DFT results

compound, symmetry, method, cell parameter a [Å], c lattice constant [Å], mass per unit volume [g/cm^3], avg. NN distance rNN [Å], shortest interatomic distance [Å]
Sr₂TiNbO₆, I4/m, DFT-PBE, 5.642, 8.028, 5.355, 2.136, 1.996